Simulation summary

Sc2Ti2N3 (C2/m, No. 12)
functional: r2SCAN meta-GGA
(ρλ)_max (worst transport axis): 31.2 ×10⁻¹⁶ Ω m²

Ca2Cu3AuGa4 (P-4m2, No. 115)
functional: r2SCAN meta-GGA
(ρλ)_max (worst transport axis): 22.2 ×10⁻¹⁶ Ω m²

ordered Au7Sb0.5As0.5 (Amm2, No. 38)
functional: r2SCAN meta-GGA
(ρλ)_max (worst transport axis): 18.4 ×10⁻¹⁶ Ω m²

Ba5Au (Cm, No. 8)
functional: r2SCAN meta-GGA
(ρλ)_max (worst transport axis): 256 ×10⁻¹⁶ Ω m²
spin polarization P of the electric current: -14 %

SrAu5Ga2 (Immm, No. 71)
functional: r2SCAN meta-GGA
(ρλ)_max (worst transport axis): 19.4 ×10⁻¹⁶ Ω m²

HfCoRh4Zn2 (P4/mmm)
functional: r2SCAN meta-GGA
(ρλ)_max (worst transport axis): 37.3 ×10⁻¹⁶ Ω m²

Sr3Zn5 (C2/m, No. 12)
functional: r2SCAN meta-GGA
(ρλ)_max (worst transport axis): 33.7 ×10⁻¹⁶ Ω m²

Sr3Au4Sn2 (C2/m)
functional: r2SCAN meta-GGA
(ρλ)_max (worst transport axis): 45.7 ×10⁻¹⁶ Ω m²

TaCoRh2 (P4/mmm, No. 123)
functional: r2SCAN meta-GGA
(ρλ)_max (worst transport axis): 13.5 ×10⁻¹⁶ Ω m²
spin polarization P of the electric current: -26 %

Mn3Ge2 (R-3m, No. 166)
functional: r2SCAN meta-GGA
(ρλ)_max (worst transport axis): 36.2 ×10⁻¹⁶ Ω m²

CrMn2ZnN (P4/mmm, No. 123)
functional: r2SCAN meta-GGA
(ρλ)_max (worst transport axis): 50.6 ×10⁻¹⁶ Ω m²

YMnRuC2 (I-4m2, No. 119)
functional: r2SCAN meta-GGA
(ρλ)_max (worst transport axis): 23.4 ×10⁻¹⁶ Ω m²
spin polarization P of the electric current: 9 %

BaZnAs2 (Cmcm, No. 63)
functional: r2SCAN+rVV10
(ρλ)_max (worst transport axis): 364 ×10⁻¹⁶ Ω m²

Gd3Ir (Pnma, No. 62)
functional: r2SCAN meta-GGA
(ρλ)_max (worst transport axis): 41.4 ×10⁻¹⁶ Ω m²
spin polarization P of the electric current: -2 %

ScTi4Co5 (P4/mmm, No. 123)
functional: r2SCAN meta-GGA
(ρλ)_max (worst transport axis): 17.1 ×10⁻¹⁶ Ω m²
spin polarization P of the electric current: 66 %

ordered Hf1.5Ti0.5Rh (P4mm, No. 99)
functional: r2SCAN meta-GGA
(ρλ)_max (worst transport axis): 18.9 ×10⁻¹⁶ Ω m²

HfRhP (P21/m)
functional: r2SCAN meta-GGA
(ρλ)_max (worst transport axis): 58.1 ×10⁻¹⁶ Ω m²

La6AuZn (I4/mmm)
functional: r2SCAN meta-GGA
(ρλ)_max (worst transport axis): 143 ×10⁻¹⁶ Ω m²

Sc6GeSe3S2 (C2/m, No. 12)
functional: r2SCAN meta-GGA
(ρλ)_max (worst transport axis): 24.0 ×10⁻¹⁶ Ω m²

LaZn (Pnma)
functional: r2SCAN meta-GGA
(ρλ)_max (worst transport axis): 23.0 ×10⁻¹⁶ Ω m²

Ca2LaAg6 (P6/mmm)
functional: r2SCAN meta-GGA
(ρλ)_max (worst transport axis): 18.6 ×10⁻¹⁶ Ω m²

PdCuAg (C2/m, No. 12)
functional: r2SCAN meta-GGA
(ρλ)_max (worst transport axis): 11.0 ×10⁻¹⁶ Ω m²

CaCu4As2 (R-3m, No. 166)
functional: r2SCAN meta-GGA
(ρλ)_max (worst transport axis): 34.2 ×10⁻¹⁶ Ω m²

Ba2CaPt9 (R-3m, No. 166)
functional: r2SCAN meta-GGA
(ρλ)_max (worst transport axis): 28.8 ×10⁻¹⁶ Ω m²

Ti3VS4 (P2/m, No. 10)
functional: r2SCAN meta-GGA
(ρλ)_max (worst transport axis): 26.4 ×10⁻¹⁶ Ω m²
spin polarization P of the electric current: -12 %

Mg3Pd12Pt (P4/mmm, No. 123)
functional: r2SCAN meta-GGA
(ρλ)_max (worst transport axis): 12.3 ×10⁻¹⁶ Ω m²

Zr2Se3 (C2/m, No. 12)
functional: r2SCAN meta-GGA
(ρλ)_max (worst transport axis): 26.7 ×10⁻¹⁶ Ω m²

Y4CuSn8 (Pmm2, No. 25)
functional: r2SCAN meta-GGA
(ρλ)_max (worst transport axis): 62.7 ×10⁻¹⁶ Ω m²

MgAgZn (Immm, No. 71)
functional: r2SCAN meta-GGA
(ρλ)_max (worst transport axis): 12.4 ×10⁻¹⁶ Ω m²

MnAg2Au (Pmm2, No. 25)
functional: r2SCAN meta-GGA
(ρλ)_max (worst transport axis): 13.9 ×10⁻¹⁶ Ω m²

AgGa5 (P4/mmm, No. 123)
functional: r2SCAN meta-GGA
(ρλ)_max (worst transport axis): 10.1 ×10⁻¹⁶ Ω m²

TiPd4Zn2Sn (P4/mmm, No. 123)
functional: r2SCAN meta-GGA
(ρλ)_max (worst transport axis): 11.0 ×10⁻¹⁶ Ω m²